Relaxed structures from a DFT study of an O vacancy near the interface of amorphous SiO2 on β-Ga2O3(010)

They can include metastable forms and reference structures, such as a clean host or a free molecule. Learned potentials proposed many of the starting structures, and made any amorphous part.

A periodic cell (Ga64O175Si40, charge +1, net moment 1 μB), relaxed in r2SCAN:
279
Lattice="12.2476 0 0 -2.7362 11.2917 0 0 0 24.9266" pbc="T T T"
O 1.224 3.097 0.189
O 8.708 5.105 0.34
Ga 9.826 6.66 0.388
O 9.915 2.702 0.467
Ga 6.718 5.136 0.514
O 7.695 10.49 0.549
Ga 0.199 4.519 0.638
Ga 4.092 0.906 0.661
O 5.252 4.188 0.738
O 8.424 8.028 0.74
O 6.096 1.309 0.802
O 4.579 7.026 0.788
O 3.933 9.582 0.781
O 1.108 6.089 0.88
O 2.199 0.636 1.004
O 0.586 8.784 0.981
Ga 5.534 10.328 0.963
Ga -2.177 11.179 0.974
Ga 2.871 6.382 1.212
O -1.504 6.781 2.004
O -0.742 4.096 2.214
Ga 0.398 7.431 2.191
Ga 2.856 9.506 2.21
O -2.232 9.754 2.176
O -0.023 1.147 2.295
O 3.762 2.105 2.341
Ga 4.451 3.805 2.254
O 6.917 5.888 2.284
O 6.324 8.912 2.337
Ga 7.066 1.5 2.388
Ga 1.856 1.756 2.441
O 7.812 3.191 2.382
Ga 9.729 3.356 2.394
Ga 5.641 7.192 2.402
O 1.76 10.93 2.352
O 8.344 0.163 2.478
O 3.141 5.095 2.493
O 2.42 7.671 2.522
Ga 8.271 9.038 2.451
Ga 7.223 4.549 3.735
O 9.229 4.785 3.736
Ga 9.876 6.528 3.658
Ga -1.093 9.906 3.686
Ga 11.22 0.844 3.772
O 9.997 2.21 3.836
Ga 0.262 4.261 3.773
O 8.591 7.838 3.827
O 0.026 8.468 3.772
O 3.947 9.607 3.819
O 2.253 0.37 3.881
Ga 4.277 0.639 3.88
O 6.094 1.272 3.917
O 1.519 2.934 3.854
O 5.403 3.962 3.85
O 0.859 6.012 3.856
O 4.707 6.896 3.928
Ga 5.77 10.185 3.908
O 7.812 10.389 3.857
Ga 2.855 6.285 3.999
O -0.073 1.044 5.345
Ga 1.762 1.655 5.346
Ga 9.699 3.393 5.345
O -0.718 3.998 5.311
O 6.997 5.661 5.347
O -1.465 6.684 5.269
Ga 0.362 7.312 5.327
Ga 2.975 9.346 5.343
O -2.07 9.651 5.278
O 8.336 0.031 5.436
Ga 7.113 1.401 5.426
O 3.748 1.927 5.368
O 7.735 3.146 5.355
Ga 4.376 3.69 5.358
O 3.141 5.056 5.449
Ga 5.765 7.011 5.428
O 2.348 7.581 5.422
O 6.339 8.795 5.368
Ga 8.344 9.043 5.352
O 1.712 10.678 5.396
O 9.923 2.138 6.822
O 1.537 2.805 6.848
Ga 0.328 4.175 6.817
Ga 7.2 4.43 6.84
O 9.182 4.683 6.807
Ga 9.781 6.444 6.794
O 8.556 7.818 6.829
Ga -1.075 9.804 6.824
O 2.257 0.284 6.886
Ga 4.232 0.538 6.92
Ga 11.172 0.807 6.857
O 6.062 1.118 6.918
O 5.367 3.829 6.917
O 0.91 5.934 6.908
O 0.117 8.419 6.894
O 3.963 9.51 6.909
Ga 5.809 10.085 6.883
O 7.827 10.336 6.877
Ga 2.906 6.213 6.972
O 4.761 6.819 6.957
Ga 1.742 1.579 8.322
Ga 9.717 3.291 8.295
O -0.722 3.939 8.287
Ga 8.337 9.029 8.314
O 8.333 0.001 8.413
O -0.083 0.938 8.401
O 3.736 1.863 8.434
O 7.707 3.003 8.378
O 6.944 5.556 8.43
O -1.493 6.604 8.369
Ga 0.366 7.184 8.414
O 2.352 7.513 8.44
O 6.34 8.768 8.414
Ga 2.955 9.274 8.438
O -2.076 9.568 8.369
Ga 7.019 1.285 8.461
Ga 4.408 3.62 8.492
O 3.213 5.013 8.482
Ga 5.782 6.971 8.492
O 1.708 10.628 8.491
O 9.193 4.612 9.596
O 1.383 2.768 9.764
Ga 9.701 6.375 9.85
O 8.505 7.76 9.783
Ga 5.794 10.083 9.839
O 2.232 0.163 9.938
Ga 0.155 4.14 9.906
Ga 7.262 4.316 9.893
Ga -1.074 9.681 9.913
O 7.795 10.348 9.923
Ga 4.171 0.531 10.002
Ga 11.238 0.771 9.984
O 6.049 1.057 10.028
O 10.166 2.232 9.972
O 5.478 3.692 10.048
O 0.931 5.834 9.95
Ga 2.91 6.156 10
O 4.754 6.931 9.998
O -0.101 8.153 10.018
O 3.944 9.564 9.971
Ga 9.82 3.639 11.231
Ga 1.758 1.823 11.309
O 3.593 1.83 11.32
Ga 8.138 8.804 11.28
O 7.994 3.172 11.368
O 3.702 5.053 11.443
O 2.409 7.461 11.376
O 9.924 9.568 11.374
O 8.24 0.161 11.495
Ga 7.089 1.587 11.472
O 7.011 5.69 11.46
O 6.272 9.11 11.547
O 0.08 0.829 11.586
Ga 4.445 3.394 11.643
Ga 5.202 6.251 11.628
Ga 0.582 7.084 11.611
Ga 3.031 9.166 11.551
O 9.675 5.749 11.669
O 1.57 10.34 11.742
O 1.424 3.179 12.481
Si 8.28 6.148 12.477
Si -2.233 10.776 12.461
Si 5.537 10.19 12.57
O 5.804 2.03 12.709
O 0.216 5.58 12.668
O 8.233 7.712 12.733
O -0.03 8.426 12.701
O 10.887 3.268 12.826
O 4.088 9.667 12.938
O -0.704 11.015 12.898
Si 0.529 9.891 12.964
Si 0.267 4.066 13.103
O 4.925 6.715 13.336
O 4.854 4.058 13.643
O 8.991 10.442 13.636
O 8.282 5.303 13.836
O 6.392 10.703 13.818
Si 5.756 2.751 14.159
Si 4.538 5.562 14.376
Si 10.879 2.825 14.49
O 1.111 9.942 14.469
Si 7.778 10.945 14.597
O 7.224 3.096 14.681
O 0.045 3.601 14.68
O 10.795 1.246 14.784
O 2.995 5.506 14.876
Si 8.278 4.262 15.058
O 4.981 1.96 15.305
O 9.694 3.545 15.253
O 5.609 5.584 15.568
O 1.29 7.481 15.631
Si 1.28 9.108 15.849
O 7.681 10.064 15.928
Si 2.314 6.307 16.132
O 7.941 4.976 16.448
O 7.22 7.481 16.465
O 5.212 9.167 16.513
O 2.704 9.54 16.474
Si 6.693 5.979 16.697
O 3.593 7.076 16.78
Si 6.789 9.003 16.785
Si 4.62 2.119 16.879
O 0.171 9.537 16.945
O 3.11 1.579 17.015
O 1.616 5.251 17.163
Si 3.842 8.636 17.166
O 4.715 3.676 17.339
O 5.617 1.281 17.845
O 6.111 5.699 18.181
O 0.832 1.972 18.313
O 6.956 9.242 18.349
Si 2.355 1.473 18.441
O 10.549 2.26 18.396
O 7.999 2.072 18.507
Si 0.012 9.745 18.55
O 8.797 11.082 18.464
Si 5.264 4.416 18.699
Si 1.082 5.503 18.699
O -0.528 5.415 18.804
O 3.729 8.656 18.785
Si 11.752 1.329 18.936
O 1.58 7.016 18.937
O -0.428 11.242 18.921
O -1.151 8.732 19.002
Si 6.514 1.801 19.103
Si 9.262 2.755 19.246
O 9.372 4.359 19.393
O 1.361 9.506 19.412
Si 7.858 10.086 19.355
O 3.142 2.405 19.491
O 6.066 3.299 19.553
Si 2.369 8.253 19.592
O 4.09 4.878 19.698
O 1.608 4.497 19.864
Si 10.548 5.341 19.922
O 9.84 6.759 20.128
Si 10.148 8.325 20.226
O 8.738 9.07 20.211
O 6.402 0.763 20.329
Si 3.011 3.808 20.305
O 6.932 10.922 20.373
O 11.675 1.278 20.571
O 9.259 2.184 20.76
O 2.656 7.831 21.108
Si 10.185 0.935 21.21
O -1.027 4.95 21.363
O -1.407 8.74 21.626
Si 5.732 0.406 21.773
O 4.222 0.965 21.798
O 3.252 3.445 21.862
O 3.191 10.125 22.087
Si 2.841 8.607 22.509
O 10.088 0.678 22.75
Si 3.439 2.041 22.753
Si 11.085 4.279 22.811
O 6.551 1.193 22.921
O -0.208 2.983 22.89
O 1.91 1.494 22.96
O 9.522 3.831 22.966
Si -1.901 8.75 23.149
O 4.073 7.792 23.238
O 8.795 9.322 23.329
O 1.492 8.455 23.394
O 10.294 7.262 23.716
Si 0.773 2.14 23.869
O 6.371 6.315 24.042
O -0.903 9.692 24.011
O 4.08 2.219 24.195
O -0.937 5.044 24.244
Si 5.274 7.461 24.234
O 6.21 8.849 24.345
Si 7.008 1.522 24.392
O 7.486 3.094 24.379
O 1.52 10.793 24.428
O -0.144 0.902 24.492
Ga 10.204 0.936 24.501
Si 8.979 3.694 24.456
Si 0.697 9.444 24.456
Si 7.819 9.094 24.572
O 8.331 0.593 24.757

A periodic cell (Ga64O175Si40, charge +2), relaxed in r2SCAN:
279
Lattice="12.2476 0 0 -2.7362 11.2917 0 0 0 24.9266" pbc="T T T"
O 1.208 3.065 0.174
O 8.718 5.095 0.356
Ga 9.788 6.672 0.427
O 9.908 2.69 0.46
Ga 6.711 5.096 0.517
O 7.649 10.475 0.548
Ga 0.19 4.5 0.588
Ga 4.09 0.902 0.654
O 6.085 1.314 0.804
O 5.233 4.173 0.769
O 4.571 7.008 0.798
O 8.397 8.021 0.76
O 3.942 9.571 0.786
O 1.099 6.063 0.897
O 2.203 0.619 1.019
O 0.619 8.779 0.988
Ga 5.535 10.335 0.953
Ga -2.173 11.164 0.97
Ga 2.866 6.359 1.213
O -1.512 6.782 2.029
O -0.761 4.093 2.176
Ga 0.392 7.423 2.182
Ga 2.845 9.491 2.197
O -2.244 9.744 2.179
O -0.022 1.132 2.304
Ga 4.443 3.792 2.288
O 6.908 5.873 2.295
Ga 7.06 1.492 2.384
Ga 1.851 1.745 2.443
O 3.758 2.092 2.37
O 7.801 3.186 2.402
Ga 9.716 3.341 2.385
Ga 5.632 7.18 2.407
O 6.313 8.899 2.364
O 1.763 10.922 2.359
O 8.34 0.159 2.48
O 3.127 5.079 2.511
O 2.421 7.653 2.531
Ga 8.256 9.029 2.46
Ga 0.265 4.263 3.701
Ga 7.212 4.556 3.742
Ga 9.864 6.52 3.674
Ga -1.1 9.905 3.68
Ga 11.211 0.839 3.776
O 9.98 2.201 3.843
O 9.214 4.777 3.758
O 8.579 7.829 3.842
O 0.03 8.474 3.769
O 3.944 9.598 3.82
O 2.252 0.365 3.897
Ga 4.276 0.642 3.874
O 6.092 1.275 3.921
O 1.514 2.933 3.854
O 5.395 3.962 3.889
O 0.854 6.01 3.869
O 4.704 6.878 3.947
Ga 5.762 10.177 3.9
O 7.805 10.381 3.873
Ga 2.85 6.28 3.996
O -0.744 4.005 5.229
Ga 1.763 1.652 5.343
Ga 9.679 3.396 5.343
O -1.468 6.691 5.283
Ga 0.35 7.327 5.307
Ga 2.978 9.351 5.342
O -2.075 9.644 5.278
O 8.345 0.033 5.437
O -0.076 1.048 5.351
Ga 7.111 1.391 5.423
O 3.745 1.928 5.391
O 7.733 3.139 5.404
Ga 4.365 3.694 5.392
O 6.993 5.647 5.388
O 2.343 7.583 5.436
O 6.327 8.778 5.4
Ga 8.332 9.039 5.355
O 1.721 10.683 5.404
O 3.116 5.054 5.474
Ga 5.75 6.993 5.451
Ga 0.309 4.165 6.68
O 9.224 4.686 6.842
Ga 9.776 6.459 6.806
O 8.557 7.833 6.848
Ga -1.084 9.792 6.816
O 2.264 0.262 6.886
Ga 4.249 0.538 6.922
Ga 11.175 0.809 6.867
O 6.068 1.137 6.927
O 9.992 2.2 6.874
O 1.524 2.791 6.865
Ga 7.209 4.409 6.877
O 0.903 5.931 6.925
Ga 2.86 6.255 6.946
O 0.125 8.423 6.894
O 3.972 9.503 6.912
Ga 5.815 10.093 6.883
O 7.829 10.344 6.884
O 5.319 3.877 6.978
O 4.734 6.772 6.998
Ga 1.751 1.467 8.323
Ga 9.853 3.364 8.335
O -0.536 4.012 8.307
Ga 8.35 9.054 8.325
O 8.339 0.023 8.409
O -0.089 0.923 8.419
O 3.737 1.841 8.44
O 7.703 3.039 8.4
O 6.977 5.579 8.444
O -1.496 6.621 8.383
Ga 0.335 7.234 8.418
O 2.371 7.526 8.449
O 6.354 8.789 8.428
Ga 2.974 9.306 8.445
O -2.06 9.579 8.379
Ga 7.034 1.317 8.466
Ga 4.343 3.608 8.52
Ga 5.822 6.997 8.483
O 1.711 10.633 8.506
O 2.927 4.876 8.585
Ga 1.014 4.285 9.29
O 9.23 4.611 9.626
O 1.427 2.636 9.776
O 8.529 7.785 9.797
Ga 5.812 10.123 9.848
Ga 7.232 4.311 9.883
Ga 9.705 6.383 9.867
Ga -1.078 9.696 9.936
O 7.806 10.388 9.945
O 2.253 0.163 9.97
Ga 4.188 0.552 10.025
Ga 11.254 0.819 10.021
O 6.046 1.091 10.026
O 10.265 2.34 10.022
O 0.95 5.928 9.997
Ga 2.917 6.343 10.042
O 4.764 6.941 9.972
O -0.102 8.175 10.036
O 3.959 9.585 9.982
O 5.4 3.771 10.071
Ga 9.707 3.636 11.286
Ga 8.152 8.824 11.294
Ga 1.781 1.794 11.386
O 3.625 1.88 11.362
O 7.911 3.163 11.364
O 7.03 5.722 11.426
O 2.387 7.578 11.413
O -2.316 9.601 11.394
O 8.272 0.156 11.464
Ga 7.055 1.542 11.514
O 3.638 5.194 11.459
O 0.084 0.855 11.633
Ga 4.307 3.526 11.646
Ga 5.237 6.302 11.621
O 6.283 9.098 11.55
Ga 3.042 9.266 11.579
O 9.681 5.724 11.686
Ga 0.566 7.163 11.662
O 1.579 10.422 11.761
O 1.459 3.286 12.393
Si 8.283 6.156 12.481
Si -2.221 10.794 12.495
Si 5.573 10.201 12.569
O 0.193 5.643 12.658
O 8.268 7.719 12.734
O -0.058 8.524 12.706
O 10.916 3.313 12.752
O 5.893 1.732 12.866
O -0.689 11.102 12.903
O 4.123 9.698 12.958
Si 0.544 9.97 12.991
Si 0.292 4.126 13.063
O 5 6.675 13.35
O 4.902 3.978 13.523
O 9.039 10.43 13.684
O 8.244 5.288 13.816
O 6.444 10.727 13.793
Si 5.788 2.657 14.16
Si 4.577 5.489 14.341
Si 10.903 2.845 14.435
O 1.128 9.977 14.489
O 0.074 3.612 14.618
Si 7.808 10.957 14.611
O 10.829 1.268 14.735
O 7.232 3.082 14.696
O 3.033 5.465 14.838
Si 8.276 4.256 15.052
O 9.716 3.568 15.184
O 4.938 2.012 15.335
O 5.633 5.435 15.539
O 1.343 7.479 15.578
Si 1.299 9.102 15.853
O 7.684 10.073 15.934
Si 2.363 6.301 16.092
O 7.973 4.986 16.441
O 7.137 7.459 16.362
O 2.714 9.536 16.489
O 5.226 9.231 16.55
Si 6.683 5.945 16.669
O 3.651 7.08 16.715
Si 6.798 8.985 16.773
Si 4.594 2.135 16.91
O 0.178 9.494 16.948
O 3.093 1.57 17.031
O 1.652 5.261 17.129
Si 3.865 8.636 17.163
O 4.671 3.684 17.386
O 5.604 1.29 17.852
O 6.108 5.693 18.159
O 0.834 1.945 18.342
O 7.05 9.127 18.336
O 10.551 2.198 18.389
Si 2.357 1.452 18.466
O 8.001 2.041 18.497
O 8.82 11.031 18.458
Si 0.029 9.72 18.556
Si 5.271 4.418 18.722
Si 1.101 5.492 18.667
O -0.509 5.393 18.767
O 3.752 8.612 18.779
Si 11.756 1.277 18.941
O 1.595 7.003 18.92
O -0.415 11.215 18.928
O -1.12 8.702 19.028
Si 6.517 1.795 19.104
Si 9.27 2.712 19.235
O 9.392 4.317 19.363
O 1.391 9.495 19.401
Si 7.89 10.027 19.351
O 3.153 2.387 19.509
O 6.096 3.302 19.553
Si 2.386 8.233 19.586
O 4.114 4.872 19.745
O 1.627 4.485 19.831
Si 10.566 5.303 19.886
O 9.862 6.722 20.119
Si 10.175 8.286 20.246
O 6.399 0.757 20.331
Si 3.017 3.797 20.312
O 8.774 9.051 20.25
O 6.926 10.868 20.334
O 11.668 1.215 20.574
O 9.262 2.139 20.751
O 2.664 7.823 21.106
Si 10.172 0.873 21.194
O -1.015 4.884 21.322
O -1.385 8.68 21.657
Si 5.734 0.399 21.775
O 4.22 0.95 21.806
O 3.225 3.429 21.874
O 3.204 10.12 22.102
Si 2.845 8.598 22.507
O 10.065 0.598 22.733
Si 3.429 2.024 22.755
Si 11.082 4.228 22.772
O 6.544 1.209 22.919
O -0.24 2.91 22.871
O 1.908 1.453 22.965
O 9.509 3.809 22.954
O 4.061 7.765 23.246
Si -1.891 8.727 23.173
O 1.492 8.45 23.391
O 8.805 9.299 23.351
O 10.311 7.25 23.771
Si 0.76 2.1 23.855
O -0.899 9.684 24.032
O 6.362 6.28 24.056
O 4.067 2.214 24.2
O -0.915 5.012 24.183
Si 5.267 7.432 24.234
O 6.202 8.817 24.334
Si 6.994 1.536 24.391
O 7.473 3.114 24.399
Si 8.982 3.694 24.45
O 1.529 10.785 24.434
O -0.158 0.865 24.493
Ga 10.19 0.921 24.473
Si 0.707 9.437 24.454
Si 7.802 9.08 24.571
O 8.316 0.609 24.758

A periodic cell (Ga64O175Si40), relaxed in r2SCAN:
279
Lattice="12.2476 0 0 -2.7362 11.2917 0 0 0 24.9266" pbc="T T T"
O 1.233 3.108 0.172
O 8.714 5.112 0.339
Ga 9.824 6.675 0.399
O 9.92 2.709 0.463
Ga 6.721 5.136 0.531
O 7.689 10.497 0.549
Ga 0.207 4.524 0.64
Ga 4.096 0.901 0.672
O 5.25 4.189 0.736
O 8.426 8.037 0.744
O 6.102 1.312 0.803
O 4.585 7.03 0.796
O 3.937 9.59 0.78
O 1.114 6.095 0.875
O 2.199 0.644 1.004
O 0.545 8.774 0.972
Ga 5.538 10.334 0.972
Ga -2.176 11.188 0.992
Ga 2.874 6.389 1.218
O -1.503 6.783 2.009
O -0.731 4.098 2.213
Ga 0.401 7.432 2.204
Ga 2.871 9.515 2.22
O -2.232 9.758 2.182
O -0.02 1.156 2.299
O 3.767 2.107 2.333
Ga 4.451 3.809 2.257
O 6.92 5.889 2.291
O 6.326 8.915 2.336
Ga 7.072 1.51 2.393
O 7.814 3.2 2.369
Ga 9.733 3.373 2.398
Ga 5.647 7.194 2.415
O 1.76 10.931 2.352
O 8.345 0.167 2.48
Ga 1.866 1.751 2.459
O 3.144 5.102 2.495
O 2.418 7.685 2.514
Ga 8.271 9.047 2.465
O 9.232 4.793 3.725
Ga 9.88 6.535 3.668
Ga -1.093 9.906 3.701
Ga 11.221 0.854 3.779
O 9.998 2.218 3.828
O 5.4 3.964 3.849
Ga 0.269 4.264 3.783
Ga 7.226 4.54 3.758
O 0.859 6.019 3.846
O 8.594 7.844 3.833
O 0.026 8.47 3.777
O 3.948 9.61 3.822
O 2.256 0.369 3.881
Ga 4.282 0.636 3.891
O 6.097 1.272 3.915
O 1.529 2.937 3.858
O 4.704 6.902 3.932
Ga 5.771 10.189 3.918
O 7.813 10.398 3.857
Ga 2.853 6.288 4.01
O -0.066 1.048 5.343
O 7.732 3.154 5.328
Ga 9.706 3.401 5.348
O -0.708 4.001 5.315
O 6.99 5.663 5.349
O -1.462 6.689 5.274
Ga 0.364 7.313 5.348
Ga 2.969 9.345 5.349
O -2.068 9.657 5.289
O 8.327 0.029 5.437
Ga 7.116 1.409 5.43
Ga 1.769 1.656 5.366
O 3.751 1.929 5.359
Ga 4.373 3.693 5.362
Ga 5.76 7.012 5.44
O 2.343 7.583 5.414
O 6.337 8.796 5.362
Ga 8.345 9.047 5.37
O 1.714 10.682 5.397
O 3.141 5.06 5.451
O 9.909 2.127 6.788
O 9.177 4.69 6.778
Ga 9.783 6.444 6.804
O 8.554 7.818 6.831
Ga -1.068 9.811 6.839
O 2.267 0.293 6.889
Ga 4.235 0.541 6.935
Ga 11.173 0.813 6.856
O 6.061 1.123 6.914
O 1.551 2.815 6.852
O 5.368 3.832 6.91
Ga 0.318 4.171 6.852
Ga 7.202 4.433 6.86
O 0.912 5.933 6.911
O 0.127 8.427 6.903
O 3.954 9.501 6.908
Ga 5.8 10.079 6.891
O 7.824 10.339 6.873
Ga 2.903 6.202 6.994
O 4.751 6.821 6.961
O 7.696 3.013 8.338
Ga 9.706 3.264 8.29
O -0.74 3.912 8.287
Ga 8.328 9.029 8.325
O -0.061 0.931 8.382
Ga 1.747 1.614 8.351
O 3.749 1.872 8.442
O 6.925 5.558 8.434
O -1.485 6.617 8.365
Ga 0.373 7.172 8.444
O 2.352 7.504 8.446
O 6.322 8.765 8.405
Ga 2.956 9.263 8.447
O -2.079 9.565 8.371
O 5.57 11.275 8.403
Ga 7.022 1.294 8.462
Ga 4.44 3.625 8.504
O 3.231 5.008 8.495
Ga 5.767 6.969 8.506
O 1.729 10.636 8.497
O 9.179 4.643 9.547
O 1.362 2.806 9.777
Ga 9.708 6.385 9.848
O 8.484 7.757 9.774
Ga 5.788 10.091 9.845
O 2.245 0.161 9.93
Ga 11.221 0.759 9.944
O 10.005 2.083 9.855
Ga 7.321 4.333 9.925
Ga -1.069 9.68 9.913
O 7.79 10.327 9.903
Ga 4.184 0.527 10.015
O 6.076 1.075 10.042
O 5.525 3.695 10.05
Ga -0.001 4.12 10.028
O 0.915 5.812 9.981
Ga 2.892 6.113 10.033
O 4.745 6.916 10.016
O -0.087 8.161 10.025
O 3.939 9.553 9.982
Ga 10.063 3.619 11.127
O 3.599 1.82 11.323
Ga 1.753 1.866 11.306
Ga 8.13 8.79 11.281
Ga 7.181 1.653 11.443
O 8.128 3.205 11.366
O 2.412 7.43 11.403
O 9.912 9.562 11.37
O 8.239 0.157 11.493
O 0.076 0.829 11.546
O 3.73 5.014 11.459
O 7.026 5.683 11.492
Ga 4.495 3.361 11.63
Ga 5.216 6.233 11.637
Ga 0.583 7.015 11.639
Ga 3.031 9.138 11.562
O 6.267 9.121 11.551
O 9.7 5.873 11.655
O 1.565 10.312 11.745
Si -2.247 10.788 12.437
Si 8.315 6.173 12.483
O 1.449 3.107 12.592
Si 5.532 10.198 12.575
O 5.854 2.103 12.673
O -0.033 8.384 12.703
O 0.285 5.54 12.763
O 8.18 7.734 12.764
O 10.923 3.22 12.946
O 4.086 9.663 12.946
O -0.716 10.984 12.89
Si 0.51 9.857 12.951
Si 0.283 4.015 13.182
O 4.914 6.719 13.339
O 8.974 10.484 13.621
O 4.877 4.072 13.691
O 6.378 10.73 13.828
O 8.362 5.328 13.851
Si 5.8 2.776 14.153
Si 4.547 5.572 14.39
O 1.092 9.918 14.463
Si 10.91 2.818 14.586
Si 7.77 10.958 14.604
O 7.266 3.121 14.677
O 0.084 3.585 14.787
O 10.792 1.236 14.895
O 3.003 5.497 14.888
Si 8.328 4.28 15.064
O 5.045 1.94 15.29
O 9.722 3.552 15.345
O 5.607 5.644 15.591
O 1.277 7.458 15.634
Si 1.268 9.086 15.836
O 7.676 10.04 15.916
Si 2.303 6.286 16.131
O 7.944 4.984 16.452
O 7.253 7.488 16.539
O 5.197 9.123 16.48
O 2.69 9.523 16.467
Si 6.707 5.987 16.715
O 3.566 7.058 16.805
Si 6.774 9.006 16.783
Si 4.658 2.097 16.856
O 0.162 9.51 16.94
O 3.144 1.56 16.994
O 1.614 5.231 17.168
Si 3.829 8.619 17.156
O 4.747 3.654 17.324
O 5.639 1.259 17.841
O 6.123 5.684 18.198
O 0.85 1.952 18.288
O 6.88 9.32 18.342
Si 2.375 1.456 18.413
O 10.568 2.245 18.397
O 8.016 2.045 18.518
Si 0.005 9.723 18.541
O 8.813 11.067 18.474
Si 5.277 4.394 18.69
Si 1.087 5.481 18.701
O -0.522 5.4 18.804
O 3.724 8.658 18.779
Si 11.774 1.316 18.931
O -0.419 11.227 18.901
O 1.587 6.99 18.957
O -1.166 8.722 18.996
Si 6.527 1.78 19.104
Si 9.28 2.739 19.243
Si 7.843 10.086 19.348
O 9.379 4.344 19.383
O 1.348 9.481 19.413
O 3.155 2.382 19.474
O 6.076 3.278 19.55
Si 2.372 8.241 19.592
O 4.093 4.852 19.682
O 1.611 4.467 19.861
Si 10.554 5.322 19.919
O 9.841 6.737 20.128
Si 10.125 8.306 20.21
O 8.697 9.013 20.161
O 6.409 0.747 20.333
Si 3.018 3.781 20.293
O 6.959 10.925 20.398
O 11.707 1.277 20.567
O 9.29 2.186 20.764
O 2.67 7.833 21.11
Si 10.22 0.942 21.22
O -1.019 4.934 21.358
O -1.446 8.741 21.61
Si 5.739 0.398 21.78
O 4.225 0.945 21.799
O 3.262 3.423 21.849
O 3.208 10.12 22.101
Si 2.849 8.602 22.517
O 10.113 0.69 22.757
Si 3.442 2.025 22.753
Si 11.091 4.272 22.811
O 6.553 1.198 22.922
O -0.213 2.967 22.886
O 1.911 1.487 22.957
O 9.524 3.84 22.965
Si -1.909 8.751 23.143
O 4.078 7.782 23.243
O 8.79 9.325 23.331
O 1.498 8.452 23.396
O 10.293 7.266 23.72
Si 0.777 2.137 23.869
O -0.896 9.697 23.978
O 6.377 6.311 24.051
O 4.085 2.208 24.191
O -0.92 5.043 24.233
Si 5.281 7.458 24.243
O 6.213 8.847 24.341
Si 7.012 1.526 24.395
O 7.491 3.097 24.376
O 1.52 10.786 24.437
O -0.139 0.903 24.501
Ga 10.209 0.945 24.511
Si 8.982 3.702 24.456
Si 0.692 9.44 24.455
Si 7.817 9.1 24.577
O 8.335 0.597 24.752
